| crystal | space group | functional | formation energy from the elements [eV atom⁻¹] |
|---|---|---|---|
| SrCaAu2Zn | #44 | MS-PBEl | -0.62 |
| BaPbHf2O6 | #44 | DFT-r2SCAN | -3.20 |